Computed values

rhombohedral Sn5Ge2Si3 [R3m] was studied in PET-OMAD-S (machine-learned potential), where its cell volume per atom equals 27.5 A^3/atom. Within r²SCAN, rhombohedral MoZn3O6 [R3] ((0001) biaxial strain, ε = -1%) is found to have a cell volume per atom of 10.6 A^3/atom. trigonal Sn2TiO6 [P-31m] was studied in vdW-DF3-opt1, where its cell volume per atom equals 11.4 A^3/atom. Within SOGGA, tetragonal CuMo2Nb [P4/mmm] is found to have a cell volume per atom of 14.8 A^3/atom. Within r²SCAN, hexagonal GaPdMg [P-6m2] is found to have a cell volume per atom of 16.4 A^3/atom. hexagonal SrLiP [P-6m2] was studied in HSE, where its cell volume per atom equals 22.3 A^3/atom. Within TPSS, tetragonal Al3PAs2 [I-4m2] is found to have a cell volume per atom of 22.4 A^3/atom. triclinic VYS4 [P-1] was studied in BEEF-vdW, where its cell volume per atom equals 26.7 A^3/atom.